Relaxed structures from a DFT study of a Si vacancy near the interface of SiO2 on Si(111)

They can include metastable forms and reference structures, such as a clean host or a free molecule. Learned potentials proposed many of the starting structures, and made any amorphous part.

A periodic cell (H6O85Si181), relaxed in r2SCAN:
272
Lattice="11.5491 0 0 0 13.3358 0 -0.2515 0.7446 30.4363" pbc="T T T"
Si 9.504 3.591 0.587
Si 7.511 0.13 0.665
Si 1.91 3.409 0.747
Si 3.704 6.894 0.739
Si 11.531 6.891 0.749
Si 9.466 10.205 0.686
Si 1.781 10.261 0.726
Si 5.528 10.299 0.683
Si 3.671 0.365 0.797
Si 5.668 3.531 0.832
Si 7.568 6.786 0.829
Si 11.223 0.18 0.924
Si 7.499 9.084 1.306
Si 7.645 2.386 1.426
Si 11.414 2.463 1.48
Si 1.844 5.691 1.492
Si 9.575 5.781 1.494
Si 3.683 9.121 1.514
Si 11.413 9.147 1.5
Si 1.746 12.497 1.47
Si 5.548 12.498 1.484
Si 5.62 5.758 1.563
Si 3.791 2.48 1.755
Si 9.224 12.287 1.828
Si 7.607 9.169 3.678
Si 7.824 2.305 3.808
Si 9.618 5.821 3.842
Si 11.392 9.361 3.847
Si 1.871 12.536 3.832
Si 5.704 12.52 3.804
Si -0.015 2.496 3.851
Si 1.863 5.847 3.851
Si 5.748 5.785 3.891
Si 3.77 9.15 3.854
Si 3.864 2.546 4.038
Si 7.827 11.492 4.144
Si 9.802 1.118 4.649
Si 7.727 4.615 4.587
Si 5.736 8.049 4.604
Si 1.792 8.129 4.602
Si 9.536 8.092 4.568
Si 3.801 11.379 4.628
Si 11.379 11.696 4.643
Si 1.925 1.406 4.665
Si 5.816 1.379 4.654
Si -0.03 4.716 4.661
Si 3.803 4.786 4.721
Si 7.805 11.463 6.685
Si 7.696 4.718 6.945
Si 9.579 8.085 6.941
Si 1.899 1.394 7.023
Si 5.795 1.383 6.998
Si 9.653 1.393 6.977
Si -0.011 4.742 7.002
Si 3.832 4.756 7.045
Si 1.882 8.076 6.953
Si 5.763 8.087 6.952
Si -0.006 11.444 6.971
Si 3.844 11.408 6.974
Si 5.85 10.347 7.626
Si 7.728 0.26 7.717
Si -0.039 6.976 7.749
Si 7.672 6.952 7.746
Si 1.907 10.294 7.738
Si 9.61 10.321 7.708
Si -0.015 0.289 7.847
Si 3.847 0.293 7.78
Si 1.905 3.627 7.792
Si 5.775 3.619 7.751
Si 9.614 3.625 7.751
Si 3.824 6.993 7.759
Si 5.802 10.32 10.03
Si 3.839 0.289 10.148
Si 7.696 0.255 10.084
Si 1.905 3.626 10.137
Si 5.781 3.621 10.098
Si 9.607 3.623 10.1
Si -0.019 6.966 10.109
Si 3.83 6.972 10.107
Si 7.673 6.957 10.117
Si 1.887 10.28 10.093
Si 9.601 10.307 10.091
Si -0.029 0.281 10.187
Si 3.849 9.208 10.829
Si -0.034 2.52 10.907
Si 3.852 2.539 10.89
Si 7.697 2.48 10.867
Si 5.738 5.835 10.899
Si 1.91 5.854 10.908
Si 9.609 5.853 10.88
Si -0.042 9.178 10.921
Si 7.688 9.194 10.89
Si 1.903 12.485 10.902
Si 5.773 12.506 10.913
Si 9.581 12.503 10.96
Si -0.035 2.514 13.247
Si 7.707 2.477 13.222
Si 3.861 2.562 13.237
Si 9.626 5.852 13.23
Si 3.824 9.191 13.187
Si 1.882 12.463 13.246
Si 1.921 5.843 13.272
Si 5.73 5.819 13.263
Si -0.058 9.16 13.306
Si 7.684 9.191 13.261
Si 5.757 12.503 13.287
Si 9.548 12.506 13.337
Si 1.93 1.392 13.855
Si 7.704 4.713 13.929
Si 5.74 8.068 13.943
Si 5.76 1.419 14.015
Si -0.01 4.73 14.037
Si 1.917 8.07 14.031
Si 3.82 11.38 14.035
Si 9.613 1.407 14.119
Si 9.552 8.035 14.122
Si -0.077 11.39 14.076
Si 3.81 4.749 14.184
Si 7.633 11.372 14.189
Si 1.96 1.36 16.14
Si 7.725 4.673 16.247
Si 5.721 8.06 16.264
Si 5.749 1.427 16.36
Si 0.016 4.732 16.388
Si 1.917 8.062 16.395
Si 3.774 11.362 16.387
Si 11.399 11.372 16.438
Si 9.634 1.424 16.515
Si 9.503 7.959 16.523
Si 3.802 4.746 16.637
Si 7.577 11.344 16.615
Si 3.832 13.605 17.046
Si 1.796 10.295 17.108
Si 0.094 13.632 17.073
Si 1.843 3.461 17.175
Si 5.834 3.654 17.159
Si 9.645 3.696 17.244
Si 7.47 6.803 17.163
Si -0.006 6.954 17.17
Si 7.636 13.656 17.174
Si 3.878 7.065 17.308
Si 5.585 10.166 17.292
Si 9.508 10.168 17.322
H 3.787 13.654 18.527
O 0.557 0.459 18.659
O 6.921 6.481 18.715
O 1.677 10.327 18.742
O 7.437 0.538 18.798
O 1.557 2.994 18.753
O 6.179 3.881 18.769
O 9.753 3.924 18.886
O 4.148 7.452 18.917
O 5.275 9.852 18.907
O 9.538 9.927 18.97
Si 0.193 6.849 19.503
Si 1.198 1.637 19.571
Si 6.582 5.183 19.66
H 1.234 5.864 19.879
Si 4.557 8.731 19.868
O 10.278 6.298 20.038
O 0.621 8.309 20.127
O 7.955 11.662 20.08
Si 9.547 4.846 20.217
Si 1.636 9.584 20.168
Si 8.011 13.27 20.166
O 2.512 1.079 20.326
Si 8.896 10.383 20.384
O 9.524 13.773 20.381
O 7.954 4.934 20.475
O 3.163 9.207 20.541
O 0.101 1.93 20.716
O 5.327 5.364 20.683
O 5.548 8.475 21.147
O 8.003 9.248 21.107
O 1.131 10.669 21.246
O 10.059 10.77 21.413
O 7.146 13.777 21.396
Si 10.631 0.908 21.45
O 10.167 4.187 21.536
O 4.72 1.397 21.618
Si 3.121 1.457 21.767
Si -0.115 11.318 22.027
O -0.132 12.933 21.965
Si 6.708 9.154 22.08
O 2.669 2.958 22.187
Si 5.189 5.494 22.293
Si 6.014 0.881 22.419
O 1.384 6.807 22.601
O 6.283 10.623 22.617
O 10.004 1.797 22.657
O 6.635 6.075 22.705
O 3.934 6.429 22.756
Si 10.409 3.362 22.889
O 2.573 13.78 22.921
H 0.595 7.207 22.974
O 5.107 4.092 23.1
O 0.388 3.461 23.325
O 5.563 12.992 23.341
O 6.634 2.019 23.37
O 7.064 8.393 23.489
Si 1.957 3.399 23.581
Si 2.554 6.341 23.625
O -0.031 10.854 23.56
Si 6.013 11.563 23.901
Si 6.985 6.875 24.049
O 9.609 4.014 24.112
O 2.452 4.814 24.116
Si 5.977 3.247 24.168
Si 2.213 0.717 24.49
O 2.304 2.309 24.723
O 8.378 6.316 24.69
O 4.786 11.048 24.81
O 0.696 13.639 24.831
O 7.166 4.046 24.896
O 2.26 10.891 24.936
O 7.31 11.732 24.869
O 2.38 7.164 25.02
Si 0.683 10.573 24.967
H 9.819 13.088 24.955
Si 8.602 4.746 25.108
O 5.742 6.581 25.075
O 4.986 2.74 25.341
O 0.559 9.006 25.287
O 3.272 13.248 25.409
Si 3.508 11.655 25.594
Si 11.049 13.026 25.742
Si 1.461 7.942 26.1
O -0.029 11.502 26.078
Si 7.503 11.973 26.461
O 9.12 4.609 26.636
Si 5.654 6.18 26.652
O 7.481 13.543 26.841
Si 4.939 3.131 26.912
O 8.897 11.281 26.911
O 5.596 4.612 27.035
O 0.343 7.135 26.977
O 10.825 13.813 27.129
O 7.011 6.848 27.19
O 2.458 8.613 27.19
O 3.713 11.4 27.18
O 4.316 6.782 27.292
O 6.324 11.259 27.274
O 3.439 3.124 27.503
O 5.763 2.023 27.75
O 8.29 2.471 27.842
O 10.583 9.365 27.819
Si 9.335 3.677 27.947
Si 7.193 1.32 27.981
O 10.801 2.999 27.96
Si 3.734 8.078 28.032
O 4.887 9.203 28.044
Si 4.979 10.813 28.005
O 9.461 7.014 28.069
Si 10.885 7.779 28.083
Si 9.237 10.235 28.095
O 1.378 1.595 28.204
O 8.011 9.164 28.181
Si -0.227 1.495 28.269
Si 7.947 7.547 28.27
Si 2.573 2.546 28.732
O 9.161 4.449 29.366
O 3.332 7.68 29.533
O 9.345 11.07 29.476
O 5.006 11.347 29.518
O 7.277 14.006 29.459
O 3.49 1.563 29.644
O 1.958 3.8 29.583
O -0.023 7.621 29.552
O 10.778 0.933 29.701
O 7.278 7.153 29.668
H 1.562 10.988 29.67
H 5.315 4.268 29.78

A periodic cell (H6O85Si181, charge +1, net moment 1 μB), relaxed in r2SCAN:
272
Lattice="11.5491 0 0 0 13.3358 0 -0.2515 0.7446 30.4363" pbc="T T T"
Si 9.54 3.618 0.541
Si 7.355 0.338 0.611
Si 9.803 10.602 0.6
Si 11.199 13.236 0.631
Si 1.843 3.342 0.719
Si 0.016 6.928 0.707
Si 3.735 6.854 0.711
Si 1.95 10.209 0.683
Si 5.655 10.316 0.656
Si 3.71 0.4 0.772
Si 5.645 3.606 0.799
Si 7.68 6.954 0.838
Si 7.74 9.349 1.331
Si 11.331 2.279 1.406
Si 7.654 2.511 1.435
Si 1.81 12.431 1.42
Si 1.847 5.667 1.48
Si 9.627 5.81 1.48
Si 3.83 9.082 1.505
Si -0.004 9.191 1.462
Si 5.709 5.849 1.563
Si 5.608 12.475 1.553
Si 3.785 2.512 1.742
Si 7.638 9.181 3.729
Si 7.628 2.472 3.817
Si 11.445 2.459 3.785
Si 1.857 5.762 3.839
Si 9.587 5.802 3.832
Si 3.791 9.136 3.849
Si 11.488 9.149 3.813
Si 1.839 12.476 3.795
Si 5.682 5.821 3.895
Si 5.68 12.499 3.896
Si 9.534 12.485 3.884
Si 3.769 2.486 4.032
Si 1.806 1.345 4.641
Si 9.541 1.366 4.626
Si 7.637 4.707 4.601
Si 11.48 4.67 4.627
Si 1.855 8.01 4.593
Si 9.546 8.048 4.578
Si 5.733 8.06 4.614
Si 3.749 11.364 4.632
Si 7.616 11.362 4.615
Si 11.468 11.369 4.603
Si 5.719 1.372 4.684
Si 3.771 4.719 4.716
Si 1.828 1.349 7.004
Si 5.72 1.361 7.027
Si 9.547 1.363 6.991
Si 3.781 4.709 7.044
Si 7.641 4.704 6.963
Si 11.485 4.685 6.981
Si 1.859 8.02 6.952
Si 5.726 8.049 6.975
Si 9.553 8.037 6.955
Si 3.767 11.366 6.994
Si 7.631 11.36 6.982
Si 11.471 11.367 6.971
Si 11.481 6.92 7.744
Si 7.636 0.237 7.783
Si 11.455 0.239 7.791
Si 3.772 0.254 7.785
Si 1.849 3.578 7.782
Si 5.724 3.595 7.769
Si 9.552 3.591 7.76
Si 3.789 6.94 7.767
Si 7.635 6.926 7.769
Si 1.837 10.237 7.752
Si 5.701 10.262 7.775
Si 9.555 10.252 7.769
Si 1.857 3.582 10.131
Si 5.737 3.59 10.114
Si 9.558 3.594 10.11
Si -0.053 6.924 10.11
Si 3.791 6.926 10.117
Si 7.634 6.928 10.137
Si 1.835 10.233 10.109
Si 5.71 10.261 10.135
Si 9.562 10.257 10.138
Si 7.635 13.571 10.135
Si 3.78 0.255 10.154
Si 11.456 13.572 10.151
Si -0.084 2.474 10.893
Si 3.804 2.505 10.892
Si 7.652 2.459 10.896
Si 1.871 5.807 10.908
Si 5.701 5.802 10.914
Si 9.572 5.822 10.888
Si -0.082 9.129 10.948
Si 3.772 9.147 10.885
Si 7.638 9.156 10.924
Si 1.842 12.449 10.89
Si 5.709 12.475 10.941
Si 9.532 12.467 10.97
Si -0.074 2.476 13.237
Si 3.824 2.531 13.24
Si 7.671 2.454 13.245
Si 9.591 5.825 13.237
Si 3.77 9.146 13.226
Si 1.838 12.433 13.237
Si 1.887 5.807 13.273
Si 5.698 5.789 13.275
Si -0.09 9.122 13.329
Si 7.647 9.161 13.289
Si 5.713 12.477 13.309
Si 9.511 12.476 13.346
Si 1.893 1.36 13.849
Si 7.673 4.689 13.942
Si 5.723 1.394 14.028
Si -0.046 4.695 14.026
Si 5.703 8.036 13.957
Si 3.774 11.349 14.036
Si 9.58 1.377 14.127
Si 1.874 8.024 14.058
Si 9.519 8.005 14.139
Si -0.111 11.361 14.079
Si 3.777 4.719 14.185
Si 7.595 11.347 14.202
Si 1.937 1.339 16.133
Si 7.704 4.653 16.256
Si 5.7 8.036 16.274
Si 5.722 1.405 16.372
Si -0.012 4.708 16.375
Si 1.89 8.028 16.414
Si 3.747 11.336 16.384
Si 11.384 11.355 16.439
Si 9.614 1.399 16.522
Si 9.485 7.94 16.536
Si 3.782 4.726 16.633
Si 7.555 11.326 16.628
Si 3.806 13.577 17.041
Si 1.776 10.265 17.107
Si 0.079 13.616 17.08
Si 1.822 3.449 17.152
Si 5.809 3.634 17.161
Si 9.626 3.671 17.246
Si 7.456 6.784 17.166
Si -0.032 6.922 17.177
Si 7.614 13.641 17.184
Si 3.86 7.041 17.315
Si 5.563 10.146 17.291
Si 9.499 10.156 17.319
H 3.757 13.613 18.521
O 1.53 3.003 18.732
O 6.921 6.465 18.72
O 1.667 10.297 18.74
O 0.56 13.789 18.66
O 7.426 0.538 18.809
O 6.151 3.867 18.769
O 9.744 3.902 18.885
O 4.143 7.424 18.921
O 5.251 9.835 18.905
O 9.564 9.939 18.967
Si 0.171 6.819 19.508
Si 1.209 1.642 19.555
Si 6.571 5.165 19.656
H 1.208 5.831 19.888
Si 4.546 8.708 19.868
O 10.252 6.28 20.044
O 0.605 8.28 20.123
O 7.981 11.672 20.083
Si 9.531 4.823 20.216
Si 1.626 9.55 20.164
Si 8.039 13.28 20.165
O 2.556 1.115 20.274
O 9.554 13.789 20.347
Si 8.91 10.383 20.378
O 7.937 4.896 20.475
O 3.151 9.171 20.543
O 0.137 1.925 20.725
O 5.319 5.369 20.676
O 5.546 8.465 21.144
O 7.999 9.241 21.061
O 1.13 10.64 21.239
Si 10.655 0.9 21.435
O 10.058 10.744 21.435
O 7.218 13.793 21.425
O 4.788 1.432 21.546
O 10.158 4.169 21.535
Si 3.188 1.491 21.702
O -0.118 12.914 21.935
Si 6.719 9.154 22.049
Si -0.106 11.302 22.018
O 2.726 2.982 22.149
Si 5.202 5.511 22.282
Si 6.041 0.89 22.397
O 1.402 6.813 22.584
O 6.299 10.625 22.589
O 10.03 1.779 22.653
O 6.655 6.087 22.683
O 3.956 6.446 22.761
Si 10.443 3.344 22.877
H 0.603 7.202 22.947
O 2.677 13.792 22.851
O 5.129 4.106 23.084
O 0.43 3.441 23.279
O 5.554 12.989 23.288
O 6.622 2.005 23.399
Si 1.998 3.402 23.542
O 7.109 8.408 23.459
Si 2.567 6.349 23.611
O 0.005 10.86 23.556
Si 6.027 11.573 23.862
Si 7.034 6.893 24.014
O 9.678 4.001 24.126
O 2.464 4.82 24.099
Si 5.999 3.273 24.154
Si 2.28 0.715 24.407
O 2.356 2.303 24.675
O 8.427 6.327 24.652
O 0.755 13.609 24.656
O 7.213 4.06 24.849
O 4.821 11.052 24.797
O 7.328 11.77 24.829
H 9.86 13.05 24.794
O 2.395 7.177 25.006
Si 0.717 10.589 24.964
O 2.301 10.871 24.957
Si 8.644 4.758 25.071
O 5.804 6.615 25.06
O 0.566 9.028 25.297
O 5.018 2.838 25.366
O 3.303 13.248 25.369
Si 3.548 11.662 25.581
Si 11.092 13.059 25.576
O 0.013 11.566 26.048
Si 1.478 7.953 26.082
Si 7.53 11.963 26.421
O 9.116 4.638 26.62
Si 5.722 6.274 26.643
Si 5.043 3.249 26.923
O 8.948 11.307 26.855
O 7.479 13.523 26.859
O 10.872 13.99 26.872
O 0.359 7.133 26.951
O 5.744 4.709 27.056
O 7.021 7.045 27.188
O 2.465 8.621 27.187
O 6.377 11.2 27.228
O 3.773 11.439 27.176
O 4.35 6.821 27.259
O 3.568 3.266 27.565
O 5.872 2.13 27.744
O 8.447 2.412 27.815
O 10.662 9.396 27.793
Si 7.262 1.356 27.939
O 10.902 3.099 27.908
Si 9.401 3.7 27.903
Si -0.105 1.577 28.045
O 1.501 1.67 27.971
Si 3.74 8.088 28.026
Si 5.029 10.831 27.997
O 9.472 7.077 28.059
Si 10.918 7.799 28.052
O 4.874 9.229 28.108
Si 9.352 10.316 28.064
Si 7.983 7.668 28.288
O 8.113 9.284 28.282
Si 2.636 2.576 28.675
O 9.172 4.453 29.327
O 10.972 0.89 29.444
O 9.556 11.222 29.395
O 7.267 0.754 29.467
O 0.013 7.613 29.518
O 3.331 7.635 29.514
O 5.124 11.404 29.503
O 3.501 1.551 29.608
O 1.933 3.753 29.567
H 1.694 10.924 29.627
O 7.307 7.28 29.689
H 5.281 4.337 29.751

A periodic cell (H6O85Si181, charge +2), relaxed in r2SCAN:
272
Lattice="11.5491 0 0 0 13.3358 0 -0.2515 0.7446 30.4363" pbc="T T T"
Si 9.541 3.656 0.525
Si 7.338 0.36 0.604
Si 9.584 9.983 0.648
Si 5.569 10.327 0.65
Si 1.949 3.434 0.705
Si 0.021 6.877 0.699
Si 3.741 6.905 0.702
Si 1.877 10.249 0.658
Si 11.452 0.293 0.797
Si 3.752 0.411 0.782
Si 5.652 3.585 0.78
Si 7.627 6.836 0.828
Si 7.669 2.526 1.422
Si 7.524 9.166 1.383
Si 11.428 2.538 1.457
Si 1.892 5.71 1.491
Si 9.615 5.815 1.497
Si 0.014 9.119 1.506
Si 3.755 9.121 1.513
Si 1.854 12.456 1.455
Si 5.658 5.808 1.563
Si 5.623 12.478 1.556
Si 3.813 2.51 1.761
Si 9.618 12.505 3.554
Si 7.657 2.477 3.802
Si 11.486 2.514 3.826
Si 9.599 5.803 3.847
Si 11.494 9.142 3.849
Si 7.622 9.162 3.768
Si 1.881 12.49 3.82
Si 1.882 5.775 3.851
Si 5.695 5.819 3.895
Si 3.786 9.15 3.859
Si 5.714 12.505 3.89
Si 3.8 2.5 4.046
Si 9.578 1.333 4.541
Si 7.704 11.402 4.505
Si 11.47 11.396 4.545
Si 7.651 4.705 4.603
Si 1.867 8.014 4.615
Si 9.546 8.042 4.591
Si 5.718 8.054 4.63
Si 3.786 11.373 4.643
Si 1.838 1.365 4.651
Si 5.75 1.379 4.678
Si 3.79 4.729 4.731
Si 11.502 4.708 4.661
Si 9.572 1.346 6.933
Si 7.682 11.383 6.907
Si 11.473 11.385 6.929
Si 1.849 1.36 7.01
Si 5.744 1.368 7.021
Si -0.047 4.704 7.003
Si 7.654 4.707 6.962
Si 1.869 8.027 6.967
Si 9.56 8.043 6.965
Si 5.728 8.051 6.984
Si 3.79 11.378 6.995
Si 3.796 4.718 7.056
Si 9.568 3.579 7.728
Si 1.845 10.256 7.726
Si 5.742 10.281 7.734
Si 7.663 0.241 7.757
Si 11.471 0.245 7.775
Si 3.795 0.265 7.784
Si 1.865 3.588 7.79
Si 5.74 3.599 7.77
Si -0.059 6.935 7.76
Si 3.797 6.947 7.782
Si 7.642 6.928 7.77
Si 9.572 10.265 7.752
Si 1.87 3.592 10.136
Si 5.749 3.597 10.114
Si 9.57 3.588 10.087
Si -0.043 6.934 10.119
Si 3.8 6.935 10.126
Si 7.644 6.932 10.137
Si 1.842 10.248 10.088
Si 5.739 10.277 10.104
Si 9.575 10.268 10.126
Si -0.08 13.58 10.14
Si 7.654 13.576 10.116
Si 3.796 0.264 10.151
Si -0.071 2.479 10.885
Si 3.818 2.513 10.893
Si 7.666 2.461 10.884
Si 1.881 5.816 10.914
Si 5.711 5.808 10.915
Si 9.582 5.818 10.875
Si -0.069 9.142 10.941
Si 3.79 9.166 10.858
Si 7.653 9.164 10.913
Si 1.855 12.458 10.881
Si 5.728 12.483 10.927
Si 9.547 12.475 10.962
Si -0.065 2.483 13.23
Si 3.833 2.539 13.24
Si 7.681 2.458 13.235
Si 9.601 5.824 13.226
Si 3.782 9.161 13.206
Si 1.846 12.441 13.23
Si 1.896 5.814 13.277
Si 5.705 5.796 13.275
Si -0.081 9.132 13.321
Si 7.658 9.168 13.278
Si 5.726 12.483 13.298
Si 9.52 12.483 13.339
Si 1.902 1.367 13.844
Si 7.682 4.693 13.933
Si 5.712 8.046 13.948
Si 5.733 1.4 14.019
Si -0.036 4.699 14.025
Si 1.888 8.037 14.049
Si 3.785 11.359 14.027
Si 9.59 1.384 14.12
Si 9.528 8.007 14.125
Si -0.103 11.368 14.073
Si 3.786 4.726 14.189
Si 7.606 11.352 14.194
Si 1.94 1.342 16.129
Si 7.709 4.656 16.247
Si 5.703 8.043 16.267
Si 5.727 1.41 16.362
Si -0.002 4.713 16.374
Si 1.898 8.039 16.407
Si 3.753 11.345 16.377
Si 11.385 11.359 16.433
Si 9.619 1.406 16.514
Si 9.49 7.939 16.521
Si 3.787 4.73 16.638
Si 7.562 11.33 16.62
Si 3.811 13.586 17.037
Si 1.781 10.276 17.103
Si 0.082 13.618 17.074
Si 1.829 3.448 17.158
Si 5.819 3.638 17.157
Si 9.633 3.679 17.238
Si 7.46 6.787 17.159
Si -0.023 6.929 17.167
Si 7.62 13.645 17.172
Si 3.866 7.049 17.315
Si 5.569 10.154 17.286
Si 9.502 10.151 17.313
H 3.76 13.629 18.518
O 1.543 2.989 18.735
O 6.925 6.465 18.711
O 1.665 10.318 18.735
O 0.557 13.785 18.654
O 7.426 0.542 18.794
O 6.169 3.866 18.763
O 9.746 3.914 18.875
O 4.147 7.437 18.919
O 5.254 9.847 18.898
O 9.56 9.913 18.958
Si 0.175 6.835 19.501
Si 1.201 1.633 19.559
Si 6.581 5.166 19.652
H 1.212 5.849 19.881
Si 4.544 8.724 19.864
O 10.254 6.295 20.028
O 7.977 11.658 20.038
O 0.604 8.298 20.114
Si 8.023 13.264 20.148
Si 9.54 4.836 20.206
Si 1.623 9.57 20.16
O 2.53 1.09 20.301
Si 8.907 10.377 20.365
O 9.533 13.779 20.356
O 7.947 4.906 20.473
O 3.148 9.19 20.534
O 0.114 1.926 20.713
O 5.325 5.361 20.669
O 5.54 8.487 21.144
O 7.998 9.249 21.075
O 1.125 10.657 21.239
Si 10.635 0.905 21.434
O 10.053 10.762 21.414
O 7.17 13.741 21.399
O 10.182 4.183 21.518
O 4.75 1.399 21.589
Si 3.15 1.468 21.734
Si -0.116 11.315 22.013
O -0.132 12.928 21.952
Si 6.711 9.171 22.055
O 2.702 2.969 22.165
Si 5.196 5.506 22.275
Si 6.038 0.884 22.399
O 10.009 1.793 22.644
O 1.394 6.82 22.575
O 6.3 10.645 22.6
O 6.645 6.088 22.684
O 3.947 6.444 22.741
Si 10.431 3.354 22.864
H 0.588 7.195 22.936
O 2.612 13.788 22.893
O 5.116 4.11 23.094
O 6.665 2.037 23.332
O 0.41 3.44 23.304
O 5.585 13.018 23.356
O 7.082 8.417 23.466
Si 1.98 3.406 23.554
Si 2.562 6.352 23.595
O -0.019 10.868 23.554
Si 6.034 11.578 23.885
Si 7.008 6.899 24.014
Si 6.008 3.259 24.131
O 9.643 4.022 24.093
O 2.454 4.828 24.095
Si 2.246 0.731 24.453
O 2.341 2.321 24.702
O 8.398 6.337 24.663
O 4.817 11.061 24.812
O 0.724 13.651 24.777
O 7.192 4.059 24.869
O 2.284 10.888 24.936
O 7.337 11.739 24.861
H 9.835 13.093 24.911
O 2.404 7.182 24.994
Si 0.703 10.587 24.952
Si 8.626 4.765 25.061
O 5.771 6.621 25.056
O 5.036 2.741 25.323
O 0.564 9.023 25.287
O 3.286 13.258 25.395
Si 3.53 11.669 25.575
Si 11.076 13.044 25.678
Si 1.484 7.953 26.065
O -0.004 11.53 26.062
Si 7.528 11.977 26.444
O 9.137 4.629 26.602
Si 5.68 6.215 26.622
Si 4.996 3.169 26.874
O 0.371 7.127 26.944
O 8.938 11.326 26.924
O 7.503 13.544 26.854
O 5.639 4.649 27.009
O 10.856 13.87 27.056
O 7.028 6.877 27.192
O 2.468 8.626 27.173
O 3.743 11.427 27.171
O 4.345 6.807 27.276
O 6.365 11.252 27.273
O 3.507 3.155 27.491
O 5.835 2.09 27.746
O 8.4 2.451 27.839
O 10.632 9.366 27.802
Si 7.247 1.36 27.942
O 10.879 3.06 27.923
Si 9.395 3.706 27.895
Si 10.92 7.77 28.042
Si 3.745 8.095 28.009
Si 9.29 10.237 28.05
Si 5.004 10.833 27.986
O 1.453 1.613 28.137
O 9.485 7.029 28.06
O 4.89 9.227 28.077
Si -0.152 1.546 28.165
Si 7.974 7.576 28.25
O 8.053 9.192 28.157
Si 2.637 2.556 28.693
O 9.195 4.479 29.317
O 7.28 0.749 29.472
O 0.015 7.596 29.515
O 3.331 7.678 29.51
O 9.419 11.021 29.491
O 5.056 11.395 29.502
O 10.893 0.971 29.628
O 3.545 1.568 29.626
O 1.999 3.793 29.559
H 1.621 10.961 29.605
H 5.272 4.318 29.733
O 7.312 7.231 29.671
